Within r2SCAN, MgPd$_{2}$ (space group Pnma, No. 62) is found to have an unscreened intraband plasma energy of 4.68 eV, a lowest of the three principal unscreened plasma energies of 3.74 eV, a Q$_{LSP}$ (−ε′/ε″) at 633 nm of 0.52, an α$_{s}$ (opaque sample) of 35 %, a daylight transmission at 10 nm thickness of 28 % and a spectral width of the indefinite-permittivity range of 0.00 eV.